DFT results

| Compound | Symmetry | System | Method | Formation energy E_f [eV] |
|---|---|---|---|---|
| Li6CuB4O10 | P1 | neutral Li vacancy (site 6 of 6), 42-atom cell, from the pure elements | DFT-HSE06 | 3.5 |